Simulation summary

Within LAK ΔSCF on r2SCAN geometries, an O atom (neighbours Zn at 1.89 Å (which has 4 O), Zn at 1.97 Å (5 O), In at 2.09 Å (6 O)) in amorphous InGaZnO4 quenched at 270 K/ps (defect-free, melt-quenched sample 2) (remark: not checked against measurements; a learned potential made the glass) is found to have an O 1s XPS binding energy shift vs. the mean over O atoms in the defect-free film of -0.72 eV.